Calculated properties

crystal; symmetry; case; functional; remark; E_surf [J/m²]
Cu₂GeSb₂S₆ (0 1 0) surface; #8; -; r2SCAN+rVV10; -; 0.47
full-Heusler Fe₂TiGe (1 0 0) surface; #225; no spin; DFT (r2SCAN); may be polar; 3.21
ZrTiMn₄ (022̄1) surface; #160; -; DFT (r2SCAN); -; 1.90
Mg7Ga4; P-6m2; (30-32) surface; DFT (r2SCAN); -; 0.75